Computed values

formula & space group & system & theory & remark & result \\
\hline
hydroxylated (101) face of α-cristobalite (SiO2) bearing 4.9 Q³ silanols per nm² & - & etch step (*O)3SiCl + HCl(g) + H2O(g) → (*O)2SiCl2 + *OH + H2O(g) (HCl breaking the Si-O back bond, with H2O as the proton's relay), cell area 1.63 nm² & HSE06-D3(BJ)//r2SCAN+rVV10 with a CCSD(T) cluster correction & r2SCAN+rVV10 missed its lab check on barriers; a better way to the gas may need less; a higher saddle may lie on the way; a lower path may exist; a proton is already shared or passed in the adsorbed state & overall barrier (largest rise from any state to a later one, desorption included) 2.31 eV \\
monoclinic HfO2 & P21/c & vacancy of Hf next to a vacancy of O, on the O site with 3 Hf neighbours at a mean 2.08 Å, net spin 0 μB at charge -2 and 1 μB at charge -3, in a metastable form at charge -2 & hybrid DFT (HSE06) & the host also self-traps holes; such energies were too low in their lab check & vertical emission energy if radiative (hole capture at charge -3) 3.78 eV \\
alpha-GaN & - & Li substituting for Ga paired with Zn substituting for Ga, lowest-energy configuration for each charge state & DFT (r2SCAN) & the pair may not be bound; not checked against measurements & transition level above valence band (-2/-3) 1.58 eV; pressure coefficient of the transition level's height above the valence band (-2/-3) 6 meV/GPa; pressure coefficient of the transition level's depth below the conduction band (-2/-3) 30 meV/GPa \\
the reaction N2H4* → 2 NH2* on Ru(0001) precovered with 2.9 PF3 per nm² & - & 1.02 nm² cell & rev-vdW-DF2 & this method missed its lab check on clean surfaces' barriers; any barrier to entering the layer is left out & energy of the transition state relative to the gas-phase reactant -1.58 eV \\
β-Si3N4 & P63/m & Mg on Si's site next to interstitial H, net spin 1 μB at charge 0 and 0 μB at charge -1, in a metastable form at charge -1 & hybrid DFT (HSE06) & from an extrapolated curve; such values missed their lab check & relaxation energy (charge 0, from the geometry of charge -1) 0.74 eV; Huang Rhys factor (charge 0, from the geometry of charge -1) 9.7 \\
monoclinic Ga2O3 & - & Nb substituting for Ga, 6-fold O-coordinated Ga site, mean distance 2.00 Å, total magnetic moment 0 μB for q = +2 and 1 μB for q = +1 & DFT (r2SCAN) & this method missed its lab check & transition level above valence band (+2/+1) 2.34 eV; transition level below conduction band (+2/+1) 0.68 eV \\
alpha-Al2O3 & - & La substituting for Al paired with a native O interstitial, charge +1, spin 1/2, about C1 symmetry, nucleus: O with 4 Al at 1.86 to 2.02 Å, 2.34 Å from the atom with the most spin & r2SCAN on HSE06 geometries & in a test radical the isotropic part was over 25% off the all-electron value & isotropic ¹⁷O hyperfine coupling a -25.0 MHz; axial ¹⁷O hyperfine coupling b (A∥ = a + 2b) -18.5 MHz \\
Ir(cyclo[CH2CH2CHCHCH2CHCHCH])(cyclopentadienyl) adsorbed on Ir(100) & - & - & rev-vdW-DF2 & an adsorbate's ring lies on the surface, and has nearly left its metal & net Bader charge on the adsorbate -0.30 e; work function change on adsorption (one adsorbate per 1.86 nm²) -1.34 eV; highest harmonic wavenumber of the adsorbate 3043 cm-1 \\
amorphous InGaO_x (In/Ga = 3/1) & - & In atom (bonded to 6 O; 2.97 Å from the defect) at interstitial H (charge -1; as a hydroxyl; nearest metals Ga at 2.4 Å, In at 2.6 Å, In at 2.7 Å, In at 2.8 Å and In at 2.9 Å) & LAK on r2SCAN geometries & such values missed their lab check, which had only other elements; a learned potential made the glass; metals trap two of the electrons, and in HSE06 such forms are almost never as stable as charge +1; includes a lasting rearrangement of the glass; the sign means little, as η is near 1 & quadrupole coupling C_Q of ¹¹⁵In 232 MHz \\
bulk crystalline GeO2 & P42/mnm & etch reaction GeO2(s) + 4 Hacac(g) → Ge(acac)4(g) + 2 H2O(g) & ωB97M-V//r2SCAN+rVV10 & only r2SCAN+rVV10 has a lab check's verdict & overall reaction energy per atom removed 1.12 eV \\